Y3Pd3Zn (Cmcm)
functional: r²SCAN
⟨V_Bader⟩(Y): 16.5 Å^3
⟨V_Bader⟩(Pd): 27.2 Å^3
⟨V_Bader⟩(Zn): 18.3 Å^3

Cu3Au-type Ni3Sn
functional: r²SCAN
bulk elastic modulus: 187 GPa

TlInF3 (I4/mmm, #139)
functional: HSE
computed minimum direct band gap: 4.43 eV
computed energy gap including spin-orbit interaction: 3.64 eV
computed minimum vertical band gap in the presence of SOC: 4.26 eV

YVGe (P4/nmm, #129)
functional: r²SCAN
real part of the relative permittivity at 633 nm: 5.5
ε″(633 nm): 21

CuMnV4O12 (C2, #5)
functional: r²SCAN+U
avg. spin mag. moment per Cu (own + induced): 1 μ_B
avg. spin mag. moment per Mn (own + induced): 5 μ_B

Na2Ba3Cr4F20 (P21/c, #14)
functional: r²SCAN+U
⟨V_Bader⟩(Na): 8.4 Å^3
⟨V_Bader⟩(Ba): 23.5 Å^3
⟨V_Bader⟩(Cr): 7.4 Å^3
⟨V_Bader⟩(F): 14.2 Å^3

Cs3SbSe4 (Pnma, #62)
functional: r²SCAN+rVV10
E_form: -1.09 eV per atom

Nb6WMo5 (Immm, #71)
functional: r²SCAN
E_form: -0.11 eV per atom

FeSn (C2/m)
functional: r²SCAN
normalized volume derivative of the magnetic moment, (V/M)(dM/dV): 0.83
bulk modulus (K): 86.3 GPa

Mn2FeReO6 (P21/c, #14)
functional: HSE
computed minimum direct band gap: 0.96 eV

NiTcCl6 (P-31m, #162)
functional: HSE
computed band gap: 3.08 eV

TaNiS5 (Cmcm)
functional: r²SCAN+rVV10
main component Vzz of the EFG tensor at Ni: -0.87 ×10²¹ V/m²
ηQ(Ni): 0.24
absolute value of the nuclear quadrupole coupling constant of nickel: 3.40 MHz
position of the highest-frequency peak in the nickel NQR spectrum: 1.72 MHz
main component Vzz of the EFG tensor at Ta: 4.96 ×10²¹ V/m²
ηQ(Ta): 0.42

BaInF5 (Immm, #71)
functional: r²SCAN
energy above the ground-state hull: 81 meV atom⁻¹
cohesive energy: 4.63 eV per atom
ρ_calc: 4.09 g/cm3

VFeRh4Zn2 (P4/mmm, #123)
functional: r²SCAN
real part of the relative permittivity at 633 nm: 7.7
ε″(633 nm): 37

Sc4Ni2InSi4 (C2/m, #12)
functional: r²SCAN
E_form: -0.83 eV per atom

Sr2CaAg4Zn3 (P-4m2, #115)
functional: r²SCAN
width of the hyperbolic frequency range: 0.00 eV
absorptive part ε2 of the interband dielectric function averaged from 800 to 2500 nm: 43